formula & symmetry & functional & perceptual lightness L* & redness (a*) & color parameter b* & CIELAB chroma \\
\hline
cubic RuNpBa2O6 & Fm-3m & r²SCAN+U & 39 & -5 & -11 & 12 \\